Simulation summary

formula & symmetry & system & method & result \\
\hline
skippenite (Bi2Se2Te) & R-3m & Mo substituting for Bi, 1 in 14 & r²SCAN+rVV10 & net spin moment of the cell 3 μB; largest spin moment on one atom 2.266 μB \\
tetragonal BaAgCuSb$_2$ & P4/nmm, No. 129 & - & PET-OMat-S (machine-learned potential) & bulk modulus 53 GPa \\
Mo2PtAl9 & R3 & Zn substituting for Al (site 3 of 5), 1 in 36 & PBEsol+DMFT & largest lasting moment of a d shell in the paramagnet 0.220 μB; largest instantaneous moment of a d shell 1.773 μB \\
tetragonal TaCu$_3$Zn$_2$ & P4/mmm, No. 123 & neutral zinc-on-copper antisite defect (Zn$_\text{Cu}$) (13-fold site), 24-site supercell & r²SCAN+SOC & density of states within about 0.4 eV of the Fermi level 0.367 states/eV per atom \\